Computed values

Y3Cu4B4C3 (I4/mmm) / r²SCAN / carbon 2p occupation number per atom 3.3 / C 2p-band center vs. EF (occupied states) -3.67 eV
pyrite-type SiP2 (Pa-3) / r²SCAN / silicon 3p occupation number per atom 2.5 / Si 3p-band center vs. EF (occupied states) -6.10 eV / phosphorus 3p occupation number per atom 3.6 / P 3p-band center vs. EF (occupied states) -4.34 eV
Y2NiIr3P4 (P-4m2) / r²SCAN / yttrium 4d occupation number per atom 2.2 / Y 4d-band center vs. EF (occupied states) -3.15 eV / nickel 3d occupation number per atom 8.9 / Ni 3d-band center vs. EF (occupied states) -2.13 eV / iridium 5d occupation number per atom 7.9 / Ir 5d-band center vs. EF (occupied states) -3.91 eV
C6H4LiNO3 (C2/c) / r²SCAN+rVV10 / hydrogen 1s occupation number per atom 0.7 / H 1s-band center vs. VBM (occupied states) -6.05 eV
KLiBi2F8 (P-1) / r²SCAN / potassium 3p occupation number per atom 6.0 / K 3p-band center vs. VBM (occupied states) -9.84 eV / bismuth 6s occupation number per atom 1.9 / Bi 6s-band center vs. VBM (occupied states) -7.03 eV / bismuth 6p occupation number per atom 1.0 / Bi 6p-band center vs. VBM (occupied states) -3.76 eV
Rb2OsF8 (Imm2) / r²SCAN / rubidium 4p occupation number per atom 6.0 / Rb 4p-band center vs. VBM (occupied states) -9.13 eV / osmium 5d occupation number per atom 4.7 / Os 5d-band center vs. VBM (occupied states) -5.52 eV / fluorine 2p occupation number per atom 5.5 / F 2p-band center vs. VBM (occupied states) -4.14 eV
BaAu2GaGe (P4/nmm) / r²SCAN / barium 5p occupation number per atom 6.0 / Ba 5p-band center vs. EF (occupied states) -13.37 eV / gold 5d occupation number per atom 9.6 / Au 5d-band center vs. EF (occupied states) -4.87 eV / gallium 4s occupation number per atom 1.4 / Ga 4s-band center vs. EF (occupied states) -6.06 eV
FeInCr2O8 (C2/m) / r²SCAN+U / chromium 3d occupation number per atom 3.9 / Cr 3d-band center vs. VBM (occupied states) -5.05 eV / oxygen 2p occupation number per atom 4.8 / O 2p-band center vs. VBM (occupied states) -4.37 eV